Simulation summary

Within DFT-r2SCAN, In2B4As3Sb3 in P3m1 is found to have a cell length a of 3.837 Å, a c of 19.34 Å, a calculated density of 5.812 g/cm³ and an avg. NN distance rNN of 2.274 Å. Within DFT-PBEsol, KSrRhF6 in P312 is found to have a formation energy of -2.60 eV/atom. Within DFT-HSE06, Mg3Ti2Ru in P4/mmm (on the lattice of Mg3Sc2Ru) is found to have a density of states within about 0.2 eV of the Fermi energy of 0.804 states/eV per atom. Within DFT-r2SCAN, WMoSi2C4 in P3m1 is found to have a cell length a of 3.101 Å, a c of 11.04 Å, a calculated density of 6.939 g/cm³ and an avg. NN distance rNN of 1.922 Å. Be4Mg3Se2Te5 in R3m was studied in DFT-PBEsol, where its formation energy equals -0.58 eV/atom. Within DFT-HSE06, ordered Cd0.75Zn0.25Te in Amm2 (-3% uniaxial strain along [100]) is found to have a cell length a of 4.424 Å, a cell length b of 9.142 Å, a c of 13.17 Å, a calculated density of 5.693 g/cm³, an avg. NN distance rNN of 2.748 Å and a minimum first-shell coordination distance d_min of Te of 2.692 Å. Within r2SCAN+D3(BJ), Li2Au2TiS4 in I-42m is found to have an atomic volume of 19.8 A^3/atom. Within DFT-r2SCAN, Rb2CdBr4 in I4/mmm (remark: doubtful) is found to have a harmonic mean of the directional hole effective masses of 1.099 m₀.